DFT results

Compound	Symmetry	experiment	Method	Heat of formation [eV atom⁻¹]
β-WB	Cmcm	WB (α, tetragonal Bg α-MoB-type, I41/amd): formation enthalpy = -63 kJ/mol (298 K)	DFT-LDA	-0.41